Computed values

polar o-phase (Pca21) Hf0.5Zr0.5O2 (010) film with 6 layers of metal ions and vacuum on both sides, polar axis along c, alternating Hf and Zr planes, 2 HCl adsorbed per 27 Å² surface cell on each side; HSE06 on r²SCAN+rVV10 geometries (remark: not checked against measurements; sensitive to the arrangement of H; the k-mesh can miss a band edge); VBM depth below the mean vacuum level of the two faces: 8.64 eV; E_ea averaged over the two sides: 3.85 eV; calculated bandgap energy (counting any surface states): 4.79 eV